Calculated properties

Q: What does AM05 give for In replacing Ga in SrAu2ZnGa (I-4m2, #119) (1 out of 5)?
A: The density of states within about 0.4 eV of the Fermi energy is 0.457 states/eV per atom.

Q: What does GGA-PBEsol give for Fe substituting for Ag in Ti2Ag (I4/mmm) (1 in 9)?
A: The density of states within about 0.4 eV of the Fermi energy is 0.748 states/eV per atom, the spin polarisation of the electronic states near the Fermi level is -4.02 %, the total spin magnetic moment of the cell is 0.810 μB and the largest atomic spin magnetic moment is 1.283 μB.

Q: What does GGA-PBEsol give for Cd replacing Mg in half-Heusler MgNiSb (F-43m, #216) (25% Cd substitution)?
A: The density of states within about 0.4 eV of the Fermi energy is 0.488 states/eV per atom.

Q: What does r²SCAN give for VB3 (C2/m, #12)?
A: The density of states within about 0.4 eV of the Fermi energy is 0.173 states/eV per atom.

Q: What does GGA-PBEsol give for a neutral Au vacancy in Ba2AgAuAs2 (P-6m2) (24-atom cell)?
A: The density of states within about 0.4 eV of the Fermi energy is 0.207 states/eV per atom.

Task: estimate the HSE06 result for Lu replacing Sn in A15 Mo3Sn (Pm-3n, #223) (1 out of 8).
Answer: density of states within about 0.4 eV of the Fermi energy 0.454 states/eV per atom

Task: estimate the HSE06 result for a neutral Mg-on-Pt antisite defect in MgPtAs (F-43m, #216) (cell size N_atoms = 48).
Answer: density of states within about 0.4 eV of the Fermi energy 0.355 states/eV per atom

Task: estimate the HSE06 result for delafossite PtCoO2.
Answer: density of states within about 0.4 eV of the Fermi energy 0.082 states/eV per atom

Q: What does HSE06 give for ordered AgFeRh4Al1.5Ga0.5 (I4/mmm, #139)?
A: The density of states within about 0.4 eV of the Fermi energy is 0.253 states/eV per atom, the spin polarisation of the electronic states near the Fermi level is -29.40 % and the largest atomic spin magnetic moment is 3.692 μB.

Q: What does r2SCAN+rVV10 give for Fe replacing Pt (site 2 of 2) in ordered HfPtSe1.5Te2.5 (P1, #1) (1 out of 4)?
A: The density of states within about 0.4 eV of the Fermi energy is 0.252 states/eV per atom, the spin polarisation of the electronic states near the Fermi level is -10.67 %, the total spin magnetic moment of the cell is 1.724 μB and the largest atomic spin magnetic moment is 2.145 μB.

Q: What does GGA-PBEsol give for Ni replacing Fe in CoFe (P-6m2, #187) (1 out of 18) (remark: doubtful: it relaxed to a cell whose proportions differ from the given one's by over 8%)?
A: The density of states within about 0.4 eV of the Fermi energy is 1.528 states/eV per atom, the spin polarisation of the electronic states near the Fermi level is 18.06 %, the total spin magnetic moment of the cell is 21.27 μB and the largest atomic spin magnetic moment is 1.839 μB.

Task: estimate the HSE03 result for a neutral Ge-on-Bi antisite defect in Ge2BiGaTe5 (R3m, #160) (cell size N_atoms = 36) (remark: doubtful).
Answer: density of states within about 0.4 eV of the Fermi energy 0.262 states/eV per atom

Q: What does HSE06 give for Ni2CuAl4 (Cm)?
A: The density of states within about 0.4 eV of the Fermi energy is 0.291 states/eV per atom.

Q: What does vdW-DF-cx give for Al replacing B in W2FeB2 (P4/mbm, #127) (1 out of 12)?
A: The density of states within about 0.4 eV of the Fermi energy is 0.541 states/eV per atom, the spin polarisation of the electronic states near the Fermi level is -27.11 %, the total spin magnetic moment of the cell is 10.17 μB and the largest atomic spin magnetic moment is 1.699 μB.

Q: What does HSEsol give for RuWO5 (Pmma) (remark: doubtful: the average over energy may be far from the value at the Fermi level itself, and can even change the other way)?
A: The density of states within about 0.4 eV of the Fermi energy is 0.126 states/eV per atom.

Q: What does SOGGA give for Ge replacing C in Ti2AlC MAX phase (1 out of 8)?
A: The density of states within about 0.4 eV of the Fermi energy is 0.438 states/eV per atom.

Task: estimate the GGA-PBEsol result for Pb substituting for Ag in LaAu4Ag2 (I4/mmm) (25% Pb).
Answer: density of states within about 0.4 eV of the Fermi energy 0.412 states/eV per atom

Q: What does GGA-PBEsol give for a neutral vanadium-on-Ag antisite defect (site 1 of 2) in VPd12Ag3 (P4/mmm, #123) (cell size N_atoms = 32)?
A: The density of states within about 0.4 eV of the Fermi energy is 1.039 states/eV per atom, the spin polarisation of the electronic states near the Fermi level is 2.70 % and the largest atomic spin magnetic moment is 0.550 μB.

Q: What does AM05 give for MgYCu (C2/m, #12)?
A: The density of states within about 0.4 eV of the Fermi energy is 0.755 states/eV per atom.

Task: estimate the r2SCAN+rVV10 result for La substituting for Sr in Sr2TiRuO6 (Fm-3m) (1 in 8).
Answer: density of states within about 0.4 eV of the Fermi energy 0.192 states/eV per atom, spin polarisation of the electronic states near the Fermi level -93.85 %, total spin magnetic moment of the cell 7 μB and largest atomic spin magnetic moment 1.107 μB

Task: estimate the LDA result for a neutral Zn vacancy (5-fold site) in Ca2Zn3Ga4Al (P-4m2, #115) (cell size N_atoms = 40).
Answer: density of states within about 0.4 eV of the Fermi energy 0.331 states/eV per atom

Task: estimate the HSE12 result for Sc2TeSe (P-6m2).
Answer: density of states within about 0.4 eV of the Fermi energy 0.424 states/eV per atom

Task: estimate the LDA result for W replacing Mo (8-fold site) in TaMo4 (I4/mmm, #139) (1 out of 20).
Answer: density of states within about 0.4 eV of the Fermi energy 0.501 states/eV per atom

Q: What does GGA-PBEsol give for Ru substituting for Rh in Rh (Fm-3m) (1 in 27)?
A: The density of states within about 0.4 eV of the Fermi energy is 1.314 states/eV per atom.